Simulation summary

Compound & Space group & Method & Result \\
\hline
CsSbF4 & Pbam & r²SCAN & hole mass (along c) 2.5 m_e \\
Ba3AgTa2O9 & C2/m & r²SCAN & hole mass (along b) 0.57 m_e; hole mass (at 18° from [10−1]) 0.63 m_e; hole mass (along [101]) 46 m_e \\
Ba$_2$CaV$_2$O$_{18}$P$_4$ & Pc, monoclinic & r²SCAN & hole mass (along b) 9.9 m_e; hole mass (at 16° from the normal to the ab plane) 26 m_e \\
HgAg$_2$O$_4$ & I4$_1$/a, tetragonal & r²SCAN & hole mass (in the ab plane) 3.2 m_e; hole mass (along c) 9.4 m_e \\
C$_6$H$_{10}$O$_2$S & Pnma, orthorhombic & r2SCAN+rVV10 & hole mass (along a) 4.3 m_e; hole mass (along c) 9.6 m_e; hole mass (along b) 12 m_e \\
CoAsS & Pca21 & r²SCAN & hole mass (along b) 0.58 m_e; hole mass (along a) 0.59 m_e; hole mass (along c) 0.72 m_e \\
HgGdCsTe$_3$ & Cmcm, orthorhombic & r2SCAN+rVV10 & hole mass (along a) 0.21 m_e; hole mass (along c) 1.1 m_e; hole mass (along b) 2.3 m_e \\
V$_2$P$_3$O$_{10}$ & P2$_1$/m, monoclinic & r2SCAN+U & hole mass (along b) 3.2 m_e; hole mass (along a) 7.0 m_e \\
CaCsPSe$_4$ & P2$_1$/m, monoclinic & r2SCAN+rVV10 & hole mass (along b) 0.58 m_e; hole mass (at 3° from a) 3.9 m_e; hole mass (at 3° from the normal to the ab plane) 20 m_e \\
Ag$_2$GeO$_4$ & Fddd, orthorhombic & r²SCAN & hole mass (along c) 0.94 m_e; hole mass (along a) 2.5 m_e; hole mass (along b) 22 m_e \\
Sn$_2$CdS$_2$Br$_2$ & C2/m, monoclinic & r2SCAN+rVV10 & hole mass (at 13° from a) 1.0 m_e; hole mass (along b) 1.4 m_e; hole mass (at 13° from the normal to the ab plane) 2.9 m_e \\
PaNaK$_2$O$_4$ & P2/m, monoclinic & r²SCAN & hole mass (at 10° from a) 3.4 m_e; hole mass (along b) 5.4 m_e; hole mass (at 10° from the normal to the ab plane) 15 m_e \\
Pr$_4$N$_2$Se$_3$ & C2/c, monoclinic & r²SCAN & hole mass (along b) 0.89 m_e; hole mass (at 14° from [10−1]) 1.1 m_e; hole mass (at 23° from [101]) 2.3 m_e \\
PaY$_2$NaS$_6$ & R3, rhombohedral & r2SCAN+rVV10 & hole mass (in the ab plane) 4.3 m_e; hole mass (along c) 6.1 m_e \\
TmNa$_3$Br$_6$ & C2, monoclinic & r2SCAN+rVV10 & hole mass (at 6° from the normal to the ab plane) 1.2 m_e; hole mass (at 6° from a) 4.5 m_e; hole mass (along b) 6.3 m_e \\
grattarolaite (Fe$_3$O$_7$P) & - & r2SCAN+U & hole mass (in the ab plane) 3.1 m_e; hole mass (along c) 2.0 m_e \\
HgAg$_2$SeBr$_2$ & Cmc2$_1$, orthorhombic & r2SCAN+rVV10 & hole mass (along b) 0.82 m_e; hole mass (along a) 2.5 m_e; hole mass (along c) 5.3 m_e \\
TaK$_2$CsPo$_4$ & I-42m, tetragonal & r2SCAN+rVV10 & hole mass (in the ab plane) 0.73 m_e; hole mass (along c) 0.63 m_e \\
MoAgCsBr$_6$ & C2, monoclinic & r2SCAN+U+rVV10 & hole mass (along b) 4.1 m_e; hole mass (at 3° from the normal to the bc plane) 15 m_e \\
Sr$_8$P$_5$H & I-4, tetragonal & r2SCAN+rVV10 & hole mass (in the ab plane) 1.1 m_e; hole mass (along c) 1.6 m_e \\
KLiUBr6 & P-31c & r2SCAN+U & hole mass (in the ab plane) 12 m_e \\
TcAgLiF$_6$ & P-31c, trigonal & r²SCAN & hole mass (in the ab plane) 14 m_e; hole mass (along c) 10 m_e \\
CsPHSe$_3$ & C2/m, monoclinic & r2SCAN+rVV10 & hole mass (at 6° from a) 0.63 m_e; hole mass (along b) 0.76 m_e; hole mass (at 6° from the normal to the ab plane) 3.2 m_e \\
CaOBr$_2$ & Cm, monoclinic & r²SCAN & hole mass (along b) 0.92 m_e; hole mass (at 2° from [101]) 1.4 m_e; hole mass (at 10° from [10−1]) 7.1 m_e \\
CuP$_4$Se$_4$I & Cmce, orthorhombic & r2SCAN+rVV10 & hole mass (along c) 0.59 m_e; hole mass (along a) 1.2 m_e; hole mass (along b) 3.1 m_e \\
rhombohedral EuO$_{6}$Sr$_{2}$Ta & R-3 & r²SCAN & hole mass (in the ab plane) 4.7 m_e; hole mass (along c) 5.3 m_e \\
RbSr$_4$B$_3$O$_9$ & Ama2, orthorhombic & r²SCAN & hole mass (along a) 5.0 m_e; hole mass (along c) 11 m_e; hole mass (along b) 31 m_e \\
NH$_4$SbCl$_6$ & C2/c, monoclinic & r2SCAN+rVV10 & hole mass (at 7° from [101]) 5.2 m_e; hole mass (at 7° from [10−1]) 6.8 m_e; hole mass (along b) 9.5 m_e \\
NbPr$_3$O$_4$Cl$_6$ & P6$_3$/m, hexagonal & r²SCAN & hole mass (in the ab plane) 4.5 m_e; hole mass (along c) 3.8 m_e \\
Mg2SnO4 & P4122 & r²SCAN & hole mass (in the ab plane) 2.0 m_e; hole mass (along c) 6.8 m_e \\
HfLiRbF$_6$ & P-31c, trigonal & r²SCAN & hole mass (in the ab plane) 25 m_e; hole mass (along c) 17 m_e \\
Tl$_2$LiRbCl$_8$ & R32, rhombohedral & r2SCAN+rVV10 & hole mass (in the ab plane) 2.1 m_e; hole mass (along c) 5.8 m_e \\